DFT results

Cu₃AlGeS₅ (#9)
functional: r2SCAN
ΔE_f: -0.6 eV per atom

Ca₄GaSn₃ (#25)
functional: r2SCAN
shear modulus G: 29 GPa
modulus of elasticity in tension: 71 GPa

3R-YCuO₂
functional: r2SCAN+U
ΔE_f: -2.7 eV per atom

Ni₃GaB (#221)
functional: r2SCAN
bulk modulus: 191 GPa

NaSbTeO6 (P321)
functional: r2SCAN+rVV10
shear modulus G: 61 GPa
modulus of elasticity in tension: 158 GPa

Pt₅Hf₄SnS₂₀ (#12)
functional: MPB, on r2SCAN+rVV10 with the gap of HSE06
smallest distance between the centers of two waveguides for 1310 nm light: 924 nm

K₂OsO₂F₄ (#139)
functional: r2SCAN+rVV10
D_calc: 4.54 g/cc
energy above the convex hull of competing phases: 42 meV atom⁻¹
E_coh per atom: 4.41 eV per atom

ordered InI₀.₅Cl₀.₅ (#119), carriers: electrons
functional: HSE06
minimum eigenvalue of the electron effective mass tensor at the HSE06 level: 0.25 m_e
HSE06 electron effective mass along the heaviest direction: 0.38 m_e
assured electron density-of-states effective mass (HSE06): 0.67 m_e
HSE06 Fermi surface complexity factor for electrons: 3.6
assured N_v*K* for electrons (HSE06): 3.6
smallest HSE06 direct gap between the first and second conduction bands near the band edge: 0.95 eV

CuPdO₂ (#47)
functional: r2SCAN+U
ΔE_f: -0.7 eV per atom

V₂W₂O₁₁ (#2)
functional: r2SCAN+U
mean atomic volume: 13 Å3/atom

CdAl₂SiN₄ (#36)
functional: r2SCAN+rVV10
lattice thermal conductivity κ_a at 300 K from r2SCAN BTE calculations: 51.02 W m⁻¹ K⁻¹
lattice thermal conductivity along the b axis at 300 K (BTE, r2SCAN): 49.25 W m⁻¹ K⁻¹
r2SCAN BTE lattice thermal conductivity along c at 300 K: 64.70 W m⁻¹ K⁻¹
mean free path above which phonons carry half of the heat at 300 K (Boltzmann transport, r²SCAN): 599.4 nm
r2SCAN-BTE orientationally averaged lattice thermal conductivity at 300 K in the isotopically pure limit: 57.17 W m⁻¹ K⁻¹
4ph scattering rate Γ_4ph normalised by the total rate for heat-carrying modes at 300 K (BTE with r2SCAN force constants): 3.3 %

Au₃AsS₃ (#161), (112̄0) surface plane
functional: r2SCAN+rVV10
E_surf: 0.6 J/m²

ZnHf2Zr3Ta2O16 (P-1)
functional: HSE06
calculated electronic band gap: 4.6 eV

Ca₂Hf₃Ti₃O₁₄ (#15)
functional: r2SCAN
D_calc: 6.42 g/cc
energy above the convex hull of competing phases: 19 meV atom⁻¹
E_coh per atom: 7.07 eV per atom

Dy₃GaSn₄ (#174)
functional: r2SCAN
resistivity ρ at 300 K: 33 micro-ohm cm

BaPtAl (P63/mmc)
functional: vdW-DF3-opt2
D_calc: 7.43 g/cc
density of states at the Fermi energy: 0.812 per eV per atom